Calculated properties

Formula, Case, Theory, Remark, Stable charge across the gap of Si0.75Ge0.25 [e]
regular Si-Si bond near the SiO2/Si0.75Ge0.25(001) interface with Si0.75Ge0.25 strained to Si, "located in Si0.75Ge0.25, interface 1 at a distance of 1.6 Å", r²SCAN, one site in one model; shallow levels aren't counted, 0.00